Simulation summary

Q: What does r²SCAN on HSE06 geometries give for Sr on Hf's site next to interstitial Cu in monoclinic HfO2 (space group P21/c) (charge 0, spin 1/2, about C1 symmetry, nucleus: Cu with 4 O at 1.90 to 1.93 Å and 2 Hf at 2.55 Å, part of the defect and with the most spin) (remark: transition-metal guests' couplings missed their lab check; much of the isotropic part may be the PAW potential's error; the orbital term is left out, and may be large)?
A: The ⁶³Cu isotropic hyperfine constant is -356 MHz.